Pd2AgGa2 in P4/mbm; r2SCAN; free-carrier plasma frequency 5.67 eV; RMS Fermi velocity 7.87 ×10⁵ m/s; ρλ 13.0 ×10⁻¹⁶ Ω m²; minimum plasma energy ħω_p 5.39 eV; highest plasma frequency ω_p in any direction 6.20 eV; ρλ along the most favorable axis 9.88 ×10⁻¹⁶ Ω m²
YIrPdIn in F-43m, no. 216; r2SCAN; free-carrier plasma frequency 5.40 eV; RMS Fermi velocity 6.82 ×10⁵ m/s; ρλ 11.7 ×10⁻¹⁶ Ω m²
Ba₈PtO₂ in C2/m, no. 12; r2SCAN+rVV10; free-carrier plasma frequency 1.46 eV; RMS Fermi velocity 2.58 ×10⁵ m/s; ρλ 64.1 ×10⁻¹⁶ Ω m²; minimum plasma energy ħω_p 1.25 eV; highest plasma frequency ω_p in any direction 1.78 eV; ρλ along the most favorable axis 45.6 ×10⁻¹⁶ Ω m²
Mg₅ZrZn₆ in Cmmm, no. 65; r2SCAN; free-carrier plasma frequency 4.43 eV; RMS Fermi velocity 6.24 ×10⁵ m/s; ρλ 17.3 ×10⁻¹⁶ Ω m²; minimum plasma energy ħω_p 4.14 eV; highest plasma frequency ω_p in any direction 4.92 eV; ρλ along the most favorable axis 14.9 ×10⁻¹⁶ Ω m²